Relaxed structures from a DFT study of one S atom on free-standing monolayer 1H-WSe2 with one Se vacancy in the upper face

They can include metastable forms, forms that only their symmetry keeps from distorting, and reference structures, such as a clean host or a free molecule. Many lattices were held, and may come from another functional. Learned potentials proposed many of the starting structures, and made any amorphous part.

A sheet (1 S, 53 Se and 27 W atoms, net moment 2 μB), relaxed in r2SCAN+rVV10:
81
Lattice="14.869 8.5846 0 -14.869 8.5846 0 0 0 17" pbc="T T F"
Se 0 17.157 5.632
Se -1.665 2.829 5.819
Se 1.664 2.828 5.821
Se -11.584 8.599 5.815
Se 11.581 8.598 5.813
Se -1.627 14.299 5.811
Se 1.626 14.3 5.812
Se -6.611 5.718 5.881
Se -3.309 5.712 5.871
Se -0.001 5.715 5.851
Se 3.306 5.712 5.871
Se 6.608 5.717 5.88
Se -8.27 8.584 5.876
Se -4.96 8.578 5.888
Se -1.655 8.574 5.881
Se 1.653 8.574 5.881
Se 4.957 8.577 5.888
Se 8.267 8.583 5.875
Se -9.911 11.442 5.866
Se -6.609 11.437 5.881
Se -3.3 11.438 5.873
Se -0.001 11.432 5.864
Se 3.298 11.438 5.873
Se 6.606 11.438 5.881
Se 9.908 11.444 5.866
Se -4.958 14.298 5.855
Se 4.956 14.299 5.855
W -13.344 9.452 7.407
W 13.341 9.454 7.406
W -0.001 15.385 7.404
W -3.298 3.791 7.517
W -0.001 3.77 7.478
W 3.298 3.792 7.517
W -8.276 6.674 7.533
W -4.955 6.666 7.545
W -1.647 6.652 7.531
W 1.646 6.652 7.531
W 4.953 6.665 7.544
W 8.273 6.673 7.532
W -9.947 9.535 7.521
W -6.619 9.532 7.545
W -3.303 9.536 7.544
W -0.001 9.532 7.538
W 3.301 9.536 7.544
W 6.616 9.532 7.545
W 9.946 9.536 7.52
W -8.264 12.391 7.539
W -4.948 12.401 7.532
W -1.637 12.413 7.516
W 1.635 12.413 7.517
W 4.945 12.401 7.532
W 8.261 12.392 7.54
W -3.268 15.273 7.475
W 3.267 15.274 7.476
Se -1.581 2.73 9.126
Se 1.58 2.732 9.125
Se -11.695 8.579 9.129
Se 11.694 8.579 9.128
Se -1.586 14.404 9.125
Se 1.584 14.405 9.125
Se -6.621 5.718 9.2
Se -3.292 5.69 9.195
Se 0 5.659 9.176
Se 3.29 5.69 9.195
Se 6.618 5.718 9.2
Se -8.298 8.581 9.195
Se -4.959 8.579 9.206
Se -1.649 8.565 9.198
Se 1.647 8.565 9.198
Se 4.957 8.578 9.206
Se 8.296 8.58 9.193
Se -9.932 11.429 9.192
Se -6.603 11.447 9.2
Se 6.6 11.447 9.2
Se 9.93 11.429 9.192
Se -3.286 11.465 9.193
Se -0.001 11.459 9.19
Se 3.283 11.465 9.194
Se -4.91 14.326 9.171
Se 4.908 14.327 9.172
S -0.002 2.514 11.368

A sheet (1 S, 53 Se and 27 W atoms), relaxed in r2SCAN+rVV10:
81
Lattice="14.869 8.5846 0 -14.869 8.5846 0 0 0 17" pbc="T T F"
S -1.711 2.874 5.817
Se 0.006 17.164 7.605
Se 1.668 2.839 7.783
Se 4.962 2.865 7.835
Se -9.913 5.724 7.824
Se -3.314 5.722 7.841
Se 0.005 5.723 7.821
Se 3.305 5.716 7.848
Se 6.609 5.727 7.849
Se 9.911 5.723 7.824
Se -11.58 8.61 7.787
Se -8.266 8.59 7.843
Se 1.655 8.585 7.848
Se 8.271 8.593 7.847
Se 11.591 8.608 7.79
Se -3.298 11.447 7.842
Se -0.002 11.442 7.834
Se 3.297 11.448 7.843
Se 9.897 11.452 7.833
Se -1.628 14.309 7.787
Se 1.625 14.31 7.783
Se -1.673 2.834 7.897
Se -6.609 5.726 7.857
Se -4.959 8.587 7.857
Se -1.655 8.578 7.854
Se 4.957 8.585 7.856
Se -6.607 11.447 7.85
Se 6.603 11.446 7.851
W 1.536 0.887 9.382
W -11.601 6.697 9.445
W 11.593 6.698 9.45
W 13.349 9.408 9.402
W 0.001 15.395 9.38
W -3.352 3.82 9.506
W 0.049 3.8 9.463
W 3.294 3.783 9.491
W 6.606 3.817 9.508
W -8.278 6.683 9.504
W -4.949 6.678 9.518
W -1.65 6.653 9.504
W 1.645 6.668 9.503
W 4.955 6.673 9.515
W 8.275 6.679 9.502
W -9.938 9.544 9.489
W -6.618 9.539 9.514
W -3.305 9.545 9.514
W 0.002 9.542 9.507
W 3.301 9.543 9.513
W 6.613 9.541 9.515
W 9.946 9.549 9.494
W -4.945 12.409 9.502
W -1.637 12.421 9.488
W 1.633 12.424 9.487
W 4.943 12.411 9.502
W 8.258 12.393 9.513
Se 1.608 2.745 11.116
Se -1.6 2.758 11.064
Se -9.962 5.75 11.143
Se -11.687 8.588 11.096
Se 11.68 8.578 11.117
Se -4.913 14.331 11.144
Se -1.588 14.411 11.099
Se 1.585 14.413 11.098
Se 4.942 2.852 11.164
Se -6.621 5.727 11.169
Se -3.296 5.711 11.183
Se 0.005 5.685 11.159
Se 3.291 5.693 11.162
Se 6.619 5.726 11.17
Se -8.295 8.588 11.166
Se -4.959 8.591 11.179
Se -1.648 8.574 11.164
Se 1.649 8.579 11.17
Se 4.956 8.585 11.177
Se 8.293 8.587 11.162
Se 9.91 11.433 11.183
Se -6.603 11.455 11.168
Se -3.285 11.473 11.165
Se -0.001 11.467 11.161
Se 3.282 11.474 11.162
Se 6.594 11.454 11.171

A sheet (1 S, 53 Se and 27 W atoms), relaxed in r2SCAN+rVV10:
81
Lattice="14.869 8.5846 0 -14.869 8.5846 0 0 0 17" pbc="T T F"
S -14.861 8.587 5.75
Se 0 0.021 7.843
Se -4.96 2.886 7.918
Se -1.669 2.865 7.859
Se 1.668 2.865 7.863
Se 4.957 2.886 7.92
Se -9.918 5.749 7.91
Se -6.611 5.748 7.925
Se -3.308 5.742 7.918
Se -0.001 5.741 7.908
Se 3.306 5.742 7.919
Se 6.607 5.747 7.925
Se 9.916 5.749 7.909
Se -11.574 8.631 7.864
Se -8.264 8.613 7.92
Se -4.958 8.608 7.934
Se -1.654 8.607 7.925
Se 1.651 8.607 7.925
Se 4.955 8.608 7.934
Se 8.261 8.613 7.919
Se 11.572 8.631 7.861
Se -6.609 11.469 7.925
Se -3.301 11.469 7.92
Se -0.001 11.467 7.92
Se 3.298 11.469 7.92
Se 6.606 11.47 7.925
Se -1.628 14.328 7.864
Se 1.626 14.327 7.864
W -1.595 0.944 9.478
W 1.592 0.942 9.481
W -0.002 3.79 9.531
W -11.608 6.724 9.535
W 11.605 6.725 9.533
W 0 15.353 9.483
W -6.609 3.839 9.585
W -3.289 3.82 9.568
W 3.287 3.821 9.57
W 6.607 3.838 9.586
W -8.27 6.706 9.58
W -4.956 6.693 9.59
W -1.654 6.689 9.578
W 1.651 6.69 9.579
W 4.953 6.693 9.59
W 8.268 6.706 9.579
W -9.936 9.557 9.571
W -6.617 9.564 9.591
W -3.301 9.567 9.59
W -0.001 9.562 9.586
W 3.298 9.567 9.59
W 6.614 9.564 9.59
W 9.935 9.557 9.569
W -4.949 12.429 9.579
W -1.646 12.446 9.571
W 1.644 12.446 9.571
W 4.946 12.428 9.58
Se -1.604 2.799 11.195
Se 1.601 2.8 11.196
Se -4.94 2.876 11.236
Se 4.939 2.876 11.237
Se -6.618 5.747 11.247
Se -3.294 5.722 11.242
Se -0.002 5.696 11.216
Se 3.291 5.724 11.243
Se 6.616 5.748 11.247
Se -9.955 5.771 11.219
Se 9.953 5.771 11.218
Se -11.664 8.609 11.198
Se -8.287 8.609 11.244
Se -1.65 8.598 11.247
Se 1.647 8.599 11.247
Se 8.286 8.61 11.243
Se 11.662 8.609 11.196
Se -6.604 11.477 11.248
Se -3.292 11.491 11.243
Se -0.002 11.487 11.238
Se 3.289 11.49 11.244
Se 6.602 11.477 11.247
Se -1.605 14.417 11.198
Se 1.602 14.416 11.199
Se -4.958 8.608 11.25
Se 4.955 8.608 11.25

A sheet (1 S, 53 Se and 27 W atoms), relaxed in r2SCAN+rVV10:
81
Lattice="14.869 8.5846 0 -14.869 8.5846 0 0 0 17" pbc="T T F"
Se -0.001 0 6.798
Se -4.958 2.862 6.869
Se -1.654 2.864 6.853
Se 1.652 2.864 6.853
Se 4.956 2.862 6.869
Se -9.908 5.72 6.866
Se -6.608 5.723 6.875
Se -3.305 5.724 6.873
Se -0.001 5.729 6.866
Se 3.303 5.724 6.873
Se 6.606 5.723 6.875
Se 9.906 5.72 6.867
Se -11.563 8.584 6.852
Se -8.26 8.584 6.873
Se -4.957 8.584 6.878
Se -1.654 8.586 6.876
Se 1.652 8.586 6.875
Se 4.955 8.584 6.878
Se 8.259 8.584 6.873
Se 11.561 8.584 6.853
Se -6.61 11.445 6.876
Se -3.306 11.445 6.873
Se -0.001 11.445 6.869
Se 3.304 11.445 6.873
Se 6.609 11.444 6.875
Se -1.655 14.305 6.853
Se 1.653 14.305 6.853
W -1.629 0.94 8.499
W 1.627 0.94 8.498
W -6.607 3.814 8.536
W -3.301 3.809 8.528
W -0.001 3.812 8.517
W 3.299 3.809 8.528
W 6.605 3.814 8.537
W -11.569 6.679 8.517
W -8.264 6.676 8.535
W -4.956 6.675 8.539
W -1.651 6.675 8.535
W 1.649 6.675 8.534
W 4.954 6.675 8.539
W 8.261 6.676 8.535
W 11.567 6.679 8.518
W -9.921 9.538 8.528
W -6.611 9.538 8.539
W -3.305 9.54 8.539
W -0.001 9.54 8.537
W 3.302 9.54 8.539
W 6.609 9.538 8.539
W 9.919 9.538 8.529
W -4.957 12.401 8.535
W -1.65 12.406 8.529
W 1.648 12.406 8.528
W 4.955 12.402 8.535
W -0.001 15.29 8.498
S 0 0 9.999
Se -1.64 2.837 10.177
Se 1.639 2.837 10.177
Se -4.949 2.857 10.194
Se 4.947 2.857 10.194
Se -9.924 5.729 10.192
Se -6.611 5.722 10.199
Se -3.301 5.714 10.196
Se -0.001 5.712 10.192
Se 3.299 5.715 10.196
Se 6.609 5.722 10.2
Se 9.922 5.729 10.192
Se -11.593 8.586 10.177
Se -8.271 8.585 10.196
Se -4.957 8.584 10.202
Se -1.652 8.583 10.2
Se 1.65 8.583 10.199
Se 4.955 8.584 10.201
Se 8.269 8.585 10.196
Se 11.591 8.586 10.178
Se -6.61 11.447 10.2
Se 6.607 11.447 10.199
Se -3.3 11.454 10.197
Se -0.001 11.455 10.194
Se 3.298 11.454 10.196
Se -1.638 14.331 10.178
Se 1.636 14.331 10.177

A sheet (1 S, 53 Se and 27 W atoms), relaxed in r2SCAN+rVV10:
81
Lattice="14.869 8.5846 0 -14.869 8.5846 0 0 0 17" pbc="T T F"
Se 0.001 0 5.814
Se -1.656 2.819 7.815
Se 1.654 2.818 7.816
Se 9.922 5.729 7.85
Se -11.601 8.608 7.816
Se 11.599 8.608 7.814
Se -1.614 14.326 7.816
Se 1.613 14.326 7.816
S 0 0 7.937
Se -4.953 2.859 7.86
Se 4.951 2.859 7.86
Se -9.924 5.729 7.85
Se -6.61 5.723 7.863
Se -3.304 5.712 7.859
Se -0.001 5.712 7.85
Se 3.302 5.712 7.859
Se 6.608 5.723 7.863
Se -8.271 8.589 7.859
Se -4.957 8.585 7.871
Se -1.652 8.584 7.863
Se 1.651 8.584 7.863
Se 4.955 8.584 7.872
Se 8.269 8.589 7.859
Se -6.609 11.447 7.863
Se 6.607 11.446 7.863
Se -3.296 11.452 7.859
Se -0.001 11.451 7.86
Se 3.294 11.452 7.859
W -1.563 0.901 9.442
W 1.561 0.901 9.443
W -0.001 15.366 9.443
W -6.607 3.814 9.524
W -3.285 3.792 9.512
W -0.001 3.766 9.482
W 3.282 3.792 9.512
W 6.605 3.814 9.524
W -11.609 6.702 9.482
W -8.272 6.682 9.518
W -4.954 6.668 9.527
W -1.652 6.666 9.518
W 1.65 6.666 9.518
W 4.952 6.668 9.527
W 8.27 6.682 9.518
W 11.607 6.702 9.481
W -9.944 9.532 9.512
W -6.619 9.54 9.527
W -3.299 9.546 9.527
W -0.001 9.542 9.524
W 3.297 9.545 9.527
W 6.616 9.54 9.527
W 9.942 9.532 9.512
W -4.948 12.406 9.518
W -1.643 12.429 9.513
W 1.641 12.43 9.513
W 4.946 12.406 9.518
Se -1.602 2.774 11.146
Se 1.6 2.774 11.147
Se -11.666 8.584 11.147
Se 11.664 8.584 11.146
Se -1.603 14.395 11.147
Se 1.601 14.395 11.147
Se -4.94 2.851 11.177
Se 4.938 2.851 11.177
Se -9.953 5.745 11.16
Se -6.618 5.724 11.184
Se -3.293 5.699 11.181
Se -0.001 5.678 11.16
Se 3.291 5.699 11.182
Se 6.615 5.723 11.184
Se 9.95 5.745 11.16
Se -8.288 8.585 11.181
Se -4.957 8.584 11.186
Se -1.65 8.578 11.184
Se 1.647 8.577 11.184
Se 4.955 8.584 11.186
Se 8.286 8.585 11.181
Se -6.605 11.452 11.184
Se -3.291 11.469 11.182
Se -0.001 11.466 11.177
Se 3.288 11.469 11.181
Se 6.603 11.452 11.184

A sheet (1 S, 53 Se and 27 W atoms), relaxed in r2SCAN+rVV10:
81
Lattice="14.869 8.5846 0 -14.869 8.5846 0 0 0 17" pbc="T T F"
S 13.819 9.188 6.198
Se -14.132 8.16 6.709
Se 1.67 2.837 7.25
Se -1.81 3.043 7.274
Se -11.386 8.603 7.316
Se 11.326 8.629 7.273
Se 1.724 14.142 7.316
Se -1.622 14.304 7.25
Se -5.036 2.907 7.432
Se -9.864 5.694 7.417
Se 3.3 5.724 7.411
Se 6.588 5.726 7.436
Se 9.861 5.712 7.362
Se -3.357 5.784 7.433
Se -0.017 5.772 7.362
Se -8.216 8.585 7.449
Se -1.666 8.599 7.437
Se 1.65 8.591 7.442
Se 8.18 8.599 7.432
Se -6.616 11.444 7.443
Se -3.308 11.448 7.411
Se 0.005 11.418 7.407
Se 3.325 11.406 7.448
Se -9.886 11.454 7.407
Se -6.617 5.737 7.478
Se -4.963 8.603 7.469
Se 4.936 8.58 7.469
Se 6.591 11.445 7.478
W 13.198 9.547 8.663
W -13.269 9.421 8.773
W 0.075 15.366 8.773
W -0.018 3.769 8.905
W 11.595 6.715 8.904
W 3.27 3.77 9.019
W -11.573 6.681 8.985
W -1.631 12.452 9.019
W -6.635 3.83 9.139
W 6.6 3.823 9.098
W -3.354 3.853 9.067
W -8.271 6.69 9.123
W -4.969 6.701 9.139
W -1.666 6.676 9.079
W 1.633 6.658 9.068
W 4.935 6.658 9.108
W 8.253 6.688 9.079
W -0.011 9.541 9.097
W 3.288 9.528 9.13
W 6.58 9.535 9.139
W -9.887 9.553 9.078
W -6.608 9.556 9.13
W -3.3 9.565 9.108
W 9.853 9.562 9.067
W -4.95 12.424 9.068
W 1.652 12.369 9.078
W 4.939 12.401 9.123
Se -1.604 2.708 10.525
Se 11.72 8.618 10.525
Se 1.538 2.675 10.556
Se -11.714 8.598 10.6
Se 1.565 14.429 10.6
Se -1.548 14.499 10.555
Se 4.906 2.868 10.734
Se -0.013 5.611 10.671
Se 3.255 5.652 10.725
Se -9.985 5.764 10.739
Se 10.002 5.789 10.671
Se -3.268 11.523 10.725
Se -0.031 11.485 10.734
Se -4.951 2.857 10.769
Se -6.629 5.742 10.802
Se -3.292 5.717 10.769
Se 6.613 5.725 10.76
Se -8.286 8.603 10.785
Se -4.945 8.621 10.794
Se -1.653 8.579 10.76
Se 1.621 8.55 10.763
Se 4.929 8.556 10.793
Se 8.271 8.575 10.769
Se -6.595 11.489 10.763
Se 3.275 11.457 10.785
Se 6.581 11.453 10.801

A sheet (1 S, 53 Se and 27 W atoms), relaxed in r2SCAN+rVV10:
81
Lattice="14.869 8.5846 0 -14.869 8.5846 0 0 0 17" pbc="T T F"
Se -1.699 3.272 6.549
Se 1.763 3.053 6.701
Se -11.488 8.524 6.687
Se -0.012 16.817 6.661
Se 0.03 6 6.812
Se -6.602 5.715 6.941
Se -3.312 5.812 6.915
Se 3.334 5.823 6.907
Se -8.244 8.577 6.905
Se 9.905 11.418 6.945
Se -9.87 11.468 6.866
Se -1.734 14.179 6.93
Se 1.656 14.187 6.875
Se 4.97 14.27 6.908
Se 6.623 5.746 6.971
Se -4.968 8.6 6.962
Se 4.988 8.612 6.98
Se 8.302 8.582 6.998
Se -1.672 8.664 6.971
Se 1.681 8.669 6.98
Se -6.607 11.443 6.952
Se -3.33 11.429 6.989
Se -0.001 11.435 6.987
Se 3.33 11.432 6.963
Se 6.622 11.431 6.97
Se -4.983 14.283 6.968
Se 11.681 8.605 7.102
S -0.366 1.921 7.926
W -13.214 9.432 8.211
W -0.05 4.138 8.421
W -3.316 3.852 8.529
W 3.338 3.864 8.487
W -9.974 9.525 8.491
W -0.054 15.153 8.506
W 3.268 15.279 8.489
W -6.595 3.815 8.615
W -8.276 6.678 8.575
W -4.963 6.692 8.61
W -1.632 6.738 8.591
W 1.658 6.734 8.595
W 4.959 6.699 8.625
W -6.637 9.536 8.609
W -8.271 12.389 8.595
W -4.983 12.383 8.646
W 1.676 12.373 8.627
W 4.962 12.401 8.619
W 8.275 6.666 8.653
W -3.336 9.544 8.652
W 6.635 9.539 8.651
W -0.001 9.559 8.653
W 3.341 9.565 8.653
W 9.945 9.554 8.655
W -1.666 12.359 8.654
W -3.343 15.177 8.653
W 13.42 8.833 8.868
Se 1.568 2.801 9.955
Se -1.634 2.764 10.124
Se -11.752 8.623 10.089
Se 4.888 2.83 10.187
Se -3.282 5.711 10.237
Se 3.288 5.691 10.238
Se -9.969 5.776 10.216
Se -8.356 8.594 10.216
Se 1.626 14.374 10.207
Se -4.904 2.9 10.262
Se -6.63 5.736 10.261
Se 6.591 5.702 10.283
Se 0.005 5.78 10.279
Se -5.002 8.573 10.294
Se -1.667 8.597 10.303
Se 1.674 8.602 10.298
Se 4.98 8.585 10.313
Se 8.29 8.588 10.313
Se -6.658 11.424 10.286
Se -3.332 11.435 10.324
Se 0.019 11.451 10.318
Se 3.329 11.473 10.314
Se 6.625 11.468 10.291
Se -4.987 14.26 10.331
Se -1.634 14.305 10.29
Se 11.558 8.475 10.451

A sheet (1 S, 53 Se and 27 W atoms), relaxed in r2SCAN+rVV10:
81
Lattice="14.869 8.5846 0 -14.869 8.5846 0 0 0 17" pbc="T T F"
Se -2.611 3.361 6.241
S -0.862 2.401 6.967
Se 0.178 16.975 7.078
Se 1.89 2.783 7.249
Se 0.017 5.718 7.237
Se 11.632 8.615 7.208
Se -3.438 5.924 7.278
Se -11.483 8.55 7.336
Se -1.654 8.624 7.34
Se 8.241 8.57 7.335
Se 9.657 11.463 7.278
Se 1.68 14.242 7.347
Se -4.947 14.297 7.336
Se -1.593 14.27 7.302
Se 3.348 5.701 7.359
Se 6.621 5.713 7.388
Se -6.67 5.76 7.409
Se -8.249 8.589 7.429
Se -4.994 8.646 7.401
Se 1.67 8.585 7.36
Se 4.958 8.574 7.392
Se -9.838 11.428 7.396
Se 0.018 11.435 7.377
Se 3.301 11.43 7.408
Se 6.535 11.445 7.396
Se -6.596 11.452 7.413
Se -3.291 11.452 7.378
Se 4.963 14.291 7.414
W 13.462 9.373 8.746
W 0.115 3.731 8.786
W -3.461 3.891 8.75
W -1.663 6.648 8.913
W -13.255 9.435 8.867
W 9.963 9.56 8.902
W -3.242 15.292 8.919
W 0.044 15.33 8.912
W 3.353 3.778 9.023
W 1.647 6.642 8.973
W 4.968 6.665 9.047
W 8.292 6.683 9.016
W 0.008 9.524 9.024
W 6.614 9.533 9.044
W -3.301 9.551 9.043
W -4.926 12.421 9.043
W -1.625 12.407 9.025
W 8.184 12.408 9.049
W 3.284 15.252 9.028
W -8.284 6.687 9.095
W -4.996 6.733 9.051
W -9.906 9.538 9.069
W 3.304 9.519 9.057
W -6.612 9.562 9.096
W -8.235 12.41 9.075
W 1.645 12.383 9.06
W 4.929 12.39 9.087
Se -1.66 2.801 10.247
Se -0.022 5.597 10.54
Se 11.763 8.642 10.503
Se 1.583 2.741 10.561
Se -4.907 2.869 10.572
Se -3.29 5.66 10.574
Se 9.999 5.789 10.65
Se -1.642 8.51 10.648
Se 8.36 8.614 10.64
Se -1.597 14.415 10.614
Se -6.613 5.723 10.736
Se 3.275 5.696 10.675
Se 6.646 5.753 10.711
Se 1.636 8.522 10.679
Se -11.682 8.584 10.653
Se -4.939 8.607 10.739
Se 4.97 8.568 10.714
Se -9.906 11.447 10.732
Se -0.011 11.426 10.708
Se 3.277 11.425 10.739
Se 6.593 11.424 10.736
Se -6.572 11.487 10.739
Se -3.271 11.469 10.704
Se 4.91 14.316 10.738
Se 1.591 14.376 10.672
Se -8.279 8.596 10.759

A sheet (1 S, 53 Se and 27 W atoms), relaxed in r2SCAN+rVV10:
81
Lattice="14.869 8.5846 0 -14.869 8.5846 0 0 0 17" pbc="T T F"
S -1.691 1.677 6.241
Se -1.668 3.704 6.87
Se 0.143 16.911 7.02
Se 1.687 2.833 7.192
Se 11.455 8.337 7.21
Se 9.877 11.446 7.236
Se -3.403 5.927 7.307
Se 0.088 5.93 7.285
Se 8.224 8.545 7.33
Se -11.544 8.569 7.28
Se -1.628 14.203 7.335
Se 1.657 14.215 7.329
Se 3.321 5.739 7.368
Se 6.596 5.704 7.389
Se -6.63 5.751 7.376
Se -8.264 8.584 7.392
Se -4.986 8.64 7.423
Se 1.677 8.637 7.414
Se 4.949 8.579 7.399
Se -1.658 8.651 7.408
Se -9.896 11.437 7.353
Se -6.624 11.428 7.42
Se -3.31 11.433 7.43
Se 0.005 11.424 7.419
Se 3.307 11.432 7.41
Se 6.587 11.436 7.363
Se -5.003 14.212 7.362
Se 4.962 14.29 7.363
W 13.335 9.309 8.564
W -3.356 3.909 8.827
W 0.062 3.899 8.787
W -13.357 9.44 8.784
W 9.958 9.523 8.887
W 0.027 15.314 8.895
W 3.278 3.774 8.965
W -8.286 6.674 9.045
W -1.652 6.698 8.994
W 1.677 6.709 9.043
W 8.267 6.655 9.03
W -9.953 9.533 9.012
W 6.623 9.529 9.03
W 4.959 12.402 9.049
W 8.274 12.383 8.983
W -3.306 15.17 8.972
W 3.268 15.255 8.976
W 6.585 3.804 9.059
W -4.988 6.72 9.059
W 4.957 6.665 9.054
W -6.645 9.538 9.091
W -3.32 9.549 9.097
W 0.012 9.545 9.09
W 3.324 9.544 9.086
W -4.972 12.378 9.085
W -1.635 12.383 9.077
W 1.65 12.386 9.071
Se -1.602 2.697 10.192
Se 1.519 2.746 10.498
Se 11.751 8.6 10.451
Se -4.87 2.843 10.563
Se -3.291 5.679 10.633
Se -0.005 5.658 10.612
Se -11.755 8.603 10.575
Se 8.355 8.605 10.636
Se -1.587 14.399 10.65
Se 4.886 2.842 10.681
Se -6.623 5.687 10.688
Se 3.289 5.659 10.681
Se 6.614 5.722 10.713
Se 9.932 5.735 10.705
Se -1.651 8.55 10.721
Se -8.337 8.574 10.717
Se 1.671 8.575 10.747
Se 4.994 8.574 10.724
Se -6.646 11.446 10.748
Se 6.647 11.443 10.682
Se 3.322 11.465 10.739
Se 4.906 14.33 10.687
Se 1.599 14.395 10.651
Se -4.984 8.586 10.758
Se -3.3 11.459 10.758
Se 0.009 11.45 10.758
